Calculated properties

Q: What does r²SCAN with HSE06 band edges give for interstitial H in Sr3CaO4 (space group Cmmm)?
A: The transition level ε(+/-) measured from the VBM is 3.36 eV and the transition level ε(+/-) measured down from the CBM is 1.45 eV.